When the band of the antisymmetric C-H stretch of CH3 bonded to Si (6 modes per cell) at the reacting site before the step O-SiMe3* + BCl3 → O-BCl2* + SiMe3Cl (earlier: SiMe3(NMe2) binds at O-H and loses NMe2 as HNMe2) on SiO2(101) (α-cristobalite, 4.9 single silanols/nm²) (supercell cross-section 1.6 nm²) is calculated with r2SCAN+rVV10 (remark: such values missed their lab check in r2SCAN+rVV10), the ω_harm (intensity-weighted mean) is 3094 cm⁻¹, the anharmonic frequency (Morse estimate) is 2968 cm⁻¹ and the harmonic frequency ω of the deuterated analog (D for H) is 2288 cm⁻¹.